- AgBS<sub>2</sub> [I-42d]: DSH calculated E<sub>gap</sub> 3.31 eV
- CaO [P6<sub>3</sub>/mmc]: r2SCAN calculated E<sub>gap</sub> 3.68 eV; vs expt.: CaO (Fm-3m): band gap 7.03 eV
- In<sub>4</sub>BP<sub>4</sub>Bi [Imm2]: HSE06 calculated E<sub>gap</sub> 0.00 eV
- InSe [Pnnm], at the lattice parameters of InS: r2SCAN50 calculated E<sub>gap</sub> 3.96 eV; vs expt.: unstrained InSe (phase not stated): band gap 1.26 eV (direct)
- MgAl<sub>2</sub>O<sub>4</sub> spinel [Fd-3m], -3% biaxial strain in (110), no Poisson relaxation: r2SCAN calculated E<sub>gap</sub> 6.70 eV
- AlB2PAs2 [Imm2], at 15 GPa: HSE06 calculated E<sub>gap</sub> 1.01 eV
- NbFe<sub>4</sub>Au [F-43m], at the lattice parameters of ZrFe<sub>4</sub>Au: HISS calculated E<sub>gap</sub> 0.00 eV
- LiNa<sub>2</sub>BiBr<sub>6</sub> [R3]: TASK calculated E<sub>gap</sub> 4.67 eV
- NbV<sub>5</sub>In<sub>2</sub> [I4/mmm]: r2SCAN-L calculated E<sub>gap</sub> 0.00 eV
- GaSbAs<sub>2</sub> [R-3m]: HSE06 calculated E<sub>gap</sub> 0.00 eV
- FeB [P-6m2], +2.25% biaxial strain in (11-20), no Poisson relaxation: HSE06 calculated E<sub>gap</sub> 0.00 eV; vs expt.: unstrained FeB (Pnma): band gap 0 eV (a metal, no gap)
- ZnAl<sub>2</sub>SnP<sub>4</sub> [I-42m]: HSE06 calculated E<sub>gap</sub> 2.05 eV
- SnZrS<sub>2</sub>Te<sub>2</sub> [Cm]: HSE06+D3(BJ) calculated E<sub>gap</sub> 0.00 eV
- PdNiSi<sub>2</sub> [P4/mmm]: HSE06 calculated E<sub>gap</sub> 0.00 eV
- Ti<sub>2</sub>WIn [P4/mmm]: AM05 calculated E<sub>gap</sub> 0.00 eV
- InPbS<sub>3</sub> [P-31m]: BEEF-vdW calculated E<sub>gap</sub> 0.00 eV